DFT results

When 2H-phase MoTe$_{2}$ (P63/mmc) with 3.12% V-for-Mo substitution (dopant concentration 4.1×10²⁰ cm⁻³) (bulk layered crystal, ordered array of neutral dopants, lattice fixed at undoped r2SCAN+rVV10, site symmetry -6m2) is calculated with r2SCAN+rVV10 (remark: not checked against measurements), the average first-shell distance around vanadium is 2.680 Å, the displacement of the V atom from its ideal lattice site is 0.00 Å and the avg. NN bond length of the replaced host atom (undoped) is 2.722 Å.